First-principles data

formula	case	functional	remark	energy of the proposed path's top less that on the clean surface, both relative to the gas [eV]
cleavage of RuCl4* into RuCl3* and Cl* on CsCl-structured RuSi(110) with Ru/Si termination and 14.4 preadsorbed Si per nm²	slab cell with a surface area of 0.97 nm²	r2SCAN+rVV10//rev-vdW-DF2	the same calculation in rev-vdW-DF2 missed its lab check on clean surfaces' barriers; no saddle was found on the path; may be bound too weakly, as this method favours another spin; further bonds break past the saddle; it binds differently on the clean surface	2.97
the reaction Al(CH3)3* → Al(CH3)2* + CH3* on Al/Ir-terminated IrAl(110) precovered with 7.8 CH3 per nm²	1.02 nm² cell	r2SCAN+rVV10//rev-vdW-DF2	the same calculation in rev-vdW-DF2 missed its lab check on clean surfaces' barriers; the surface itself rearranges; the layer rearranges into a higher form than its reference, and a lower one may exist; the clean surface was searched harder than the layer; getting through the layer probably has a higher barrier; no saddle was found on the path; it binds differently on the clean surface; the clean surface's value is doubtful	3.02
elementary step AlCl3* → AlCl2* + Cl* on CoAl(110) (Al/Co termination, Co precoverage 17.6 nm⁻²)	slab cell with a surface area of 0.91 nm²	optB88-vdW//rev-vdW-DF2	the same calculation in rev-vdW-DF2 missed its lab check on clean surfaces' barriers; no saddle was found on the path; the clean surface's value is doubtful; further bonds break past the saddle	-0.48